Simulation summary

[r²SCAN] amorphous InGaZnO₄ (quenching rate = 270 K/ps) with one O atom replaced by N, at an O site originally bonded to Ga at 1.82 Å, In at 2.14 Å, In at 2.32 Å (remark: a learned potential made the glass; not checked against measurements, and a related check on crystals missed; the RPA puts such levels lower in energy; one site in one model): (+/-) charge transition level below the CBM = 0.42 eV